Calculated properties

| formula | space group | case | method | remark | net magnetic moment μ [μB per atom] |
|---|---|---|---|---|---|
| elpasolite Cs$_{2}$KCrF$_{6}$ | - | - | LDA (VWN) | - | 0.30 |
| Fe7 Ni2 | P-3m1 | +3.6% (0001) biaxial strain | HSE06 hybrid DFT | - | 2.48 |
| V5Te4 | I4/m | +2.25% shear strain between [001] and [110] | r2SCAN meta-GGA | doubtful: the cells may be in different spin or electronic states, so their differences needn't come from the stated change | 0.17 |
| As2 Fe1 Pd1 Sr1 | F222 | - | WC | - | 0.00 |
| SrCoGaO6 | P312 | on the lattice of SrIrGaO6 | OFR2 | - | 0.44 |
| Ca2RuAu3O6 | C2/m | - | HSE06 hybrid DFT | - | 0.25 |
| Co1 Cu1 Lu2 O6 | R-3 | using the La$_{2}$CoCuO$_{6}$ cell parameters | DFT (PBEsol) | - | 0.20 |
| Ag4 Au2 Mn2 Pd3 | C2/m | moments aligned ferromagnetically | DFT-LDA | - | 0.77 |
| Co1 In3 Pt2 | P-3m1 | - | DFT-LDA | - | 0.16 |
| Br3 Co1 Cs1 | P6$_{3}$/mmc | - | DFT (PBEsol) | - | 0.60 |
| Ca1 Cu1 F6 | C2/m | - | HSE06 hybrid DFT | - | 0.12 |
| Eu2 Ge1 N2 O2 | P-3m1 | - | HSE06 hybrid DFT | - | 1.71 |
| Fe1 Ni1 Sn1 | F-43m | - | WC | - | 1.11 |
| Co1 Cr1 | Pm-3m | - | HSE06 hybrid DFT | doubtful | 1.56 |
| Mn4Pt2CuAg | C222 | +3% biaxial strain in the (001) plane, other dimensions held | r2SCAN meta-GGA | doubtful: the result may have an error that comes from the set-up or the analysis | 0.00 |
| Fe1 Rh2 Se4 | P-1 | - | DFT (PBEsol) | - | 0.00 |
| Cr1 N5 Ti4 | R-3m | - | DFT (PBEsol) | - | 0.21 |
| Al1 Co1 Ni1 | P3m1 | - | HSE06 hybrid DFT | doubtful: the cell isn't fully relaxed | 0.87 |
| Al3 Co3 Cu1 | R3m | -1.5% uniaxial strain parallel to [0001] | DFT (PBEsol) | doubtful | 0.34 |
| B1 Fe3 | I-42m | -2.4% (100) biaxial strain | HISS | - | 1.96 |
| F6 Fe1 Li1 | R-3 | - | PBEsol+SOC | - | 0.37 |
| C$_{10}$H$_{24}$Cu$_{2}$N$_{4}$O$_{8}$ | P-1 | - | r2SCAN+D3(BJ)+SOC | not the ground state | 0.04 |
| Bi1 U1 | Fm-3m | - | PBEsol+SOC | - | 1.15 |
| As2 Ba2 Mn1 O2 Zn2 | I4/mmm | collinear AFM, moments changing sign from one (110) plane to the next | WC | - | 0.00 |